Simulation summary

crystal, theory, remark, result
manganese bismuth (101̄1)/Ba₂ZnN₂ (101), r²SCAN+rVV10 with HSE06 band edges, this method failed a lab check: a barrier's change between two metals on one substrate, φ_Bn -0.00638 eV; φ_Bp 1.19 eV
aluminum phosphide (110)/lanthanum interface, r²SCAN with HSE06 band edges, this method failed a lab check: a barrier's change between two contacts on one III–V crystal; this method failed a lab check: a barrier's change between two nitrides or other such compounds on Si or Ge, φ_Bn 0.564 eV; φ_Bp 1.69 eV
iron platinum (100) on sodium tetrafluoroaluminate (010), r²SCAN+rVV10, this method failed a lab check: work of separation, work of separation W_sep 0.588 J m-2
strontium fluoride (110)/barium ditelluride (112), r²SCAN+rVV10 with HSE06 band edges, -, valence band step from BaTe₂ to SrF₂ -6.21 eV; conduction band step from BaTe₂ to SrF₂ 1.79 eV
Pmmn Ag3Sn(001) on Pnma ScAlO3(110), r²SCAN+rVV10, -, shortest distance across the interface 2.22 Å; interface dipole 0.715 eV
bilayer with PtTeS on top of SnSb₂Te₄, r²SCAN+rVV10 with HSE06 band edges, "unreliable, as it has next to no gap; this method failed a lab check: barrier for holes", valence band step from PtTeS to SnSb₂Te₄ 0.895 eV
"HoHg (110) on Hf₂Ge (112), coincidence cell 2", r²SCAN+rVV10, -, work of separation W_sep 2.76 J m-2; shortest distance across the interface 2.74 Å; contact potential difference (CPD) 0.102 eV
Sb₂Te₂Se (0001) on terbium oxytelluride (101), r²SCAN+rVV10, -, work of separation W_sep 0.516 J m-2; shortest distance across the interface 3.19 Å; interface dipole 1.33 eV